DFT results

Formula	Case	Method	Remark	EB(Ir 4f7/2) (EF = 0, calibrated to one experimental line) [eV]	ΔBE(Ir 4f7/2) vs. the substrate peak [eV]
O-covered Ir(111) (0.25 ML, fcc sites, 2×2)	surface Ir atom (bonded to 9 Ir, and to O of the adsorbate; 1.2 Å below the adsorbate-free surface's top heavy atom) beside intact adsorbed tBuOH, adsorbed at a surface density of 0.98 × 10¹⁴ per cm²	PBEsol ΔSCF on r²SCAN+rVV10 geometries	its lab check passed, but had no case like this	60.44	-0.36